First-principles data

r2SCAN+rVV10 gives a (110) slab of Zr₅C₂N₃ in I4/mmm (6.9 Å slab) a workfunction of 2.72 eV.